Within r²SCAN, KLi6TaO6 (R-3m) (at 600 K) is found to have a lattice thermal conductivity (kL) of 3.6 W/(m K), a kL (no isotope scattering) of 3.6 W/(m K), a phonon thermal conductivity for a grain size of 100 nm of 3.1 W/(m K), a phononic thermal diffusivity of 0.95 mm²/s, a constant-volume volumetric heat capacity ρc_v of 3.81 MJ/(m³ K) and an anharmonic phonon linewidth as a percentage of phonon frequency (weighted by heat capacity) of 4.5. Within HSE06 + SOC, conduction-band electrons in InTeBr (No. 14) is found to have a Seebeck coefficient (1e+18 cm⁻³ doping, 900 K) of -648 μV/K, a Seebeck coefficient (1e+19 cm⁻³ doping, 900 K) of -450 μV/K, a Seebeck coefficient (1e+20 cm⁻³ doping, 900 K) of -257 μV/K and a Seebeck coefficient (1e+21 cm⁻³ doping, 900 K) of -94 μV/K.